DFT results

compound; symmetry; functional; result
Zn8Se3STe4; I-4m2; PET-OMAD-S (machine-learned potential); "arithmetic mean of the Voigt and Reuss shear moduli 25.83 GPa; Young's modulus E in the Hill approximation 67.18 GPa; highest zone-center phonon frequency of the computed cell 262.2 cm⁻¹; alloy formation enthalpy from the P-4m2 parent compounds Zn₂SeTe and Zn₂STe 1.455 meV/atom; polycrystalline Poisson's ratio ν (Hill average) 0.300; polycrystalline longitudinal sound velocity 4.066 km/s"
In3GaAl2As2Sb4; Cm; MACE-MPA-0 (machine-learned potential); "arithmetic mean of the Voigt and Reuss shear moduli 22.76 GPa; Young's modulus E in the Hill approximation 59.02 GPa; highest zone-center phonon frequency of the computed cell 310.4 cm⁻¹; alloy formation enthalpy from the Cm parent compounds Ga₂AlAsSb₂ and In₂AlAsSb₂ -0.955 meV/atom; polycrystalline Poisson's ratio ν (Hill average) 0.296; empirically predicted hardness HV 3.437 GPa"
rhombohedral ordered Ga₁.₅Al₀.₅O₃; R3, rhombohedral; MACE-MPA-0 (machine-learned potential); "arithmetic mean of the Voigt and Reuss shear moduli 100.4 GPa; Young's modulus E in the Hill approximation 259.9 GPa; elastic stiffness c11 381.3 GPa; elastic stiffness c12 166.1 GPa; elastic stiffness c13 119.6 GPa; elastic stiffness c33 334.9 GPa"
monoclinic Ge1 O8 Zr3; P2/m, monoclinic; SevenNet-l3i5 (machine-learned potential); "arithmetic mean of the Voigt and Reuss shear moduli 87.49 GPa; Young's modulus E in the Hill approximation 228.8 GPa; highest zone-center phonon frequency of the computed cell 742.8 cm⁻¹"
monoclinic In1 N6 Sc5; C2/m, monoclinic; PBE; "arithmetic mean of the Voigt and Reuss shear moduli 134.2 GPa; Young's modulus E in the Hill approximation 326.2 GPa; mh* (harmonic average over directions) 0.487 m0"
cubic Ag4 La1 Li3; Im-3m, cubic; PET-OMAD-S (machine-learned potential); "arithmetic mean of the Voigt and Reuss shear moduli 8.76 GPa; Young's modulus E in the Hill approximation 24.38 GPa; highest zone-center phonon frequency of the computed cell 312.8 cm⁻¹"
tetragonal ordered In₀.₂Ga₀.₈As₀.₈P₀.₂; I-4, tetragonal; PET-OMat-S+D3(BJ) (machine-learned potential); "arithmetic mean of the Voigt and Reuss shear moduli 36.83 GPa; Young's modulus E in the Hill approximation 92.90 GPa; elastic stiffness c11 105.5 GPa; elastic stiffness c12 39.43 GPa; elastic stiffness c13 48.68 GPa; elastic stiffness c33 98.69 GPa"
Fe3CoNi4; Pm; EAM (force field); "arithmetic mean of the Voigt and Reuss shear moduli 52.86 GPa; Young's modulus E in the Hill approximation 141.3 GPa; highest zone-center phonon frequency of the computed cell 296.6 cm⁻¹; alloy formation enthalpy from the Amm2 parent compounds Fe₃Co₅ and Fe₃Ni₅ 0.787 meV/atom"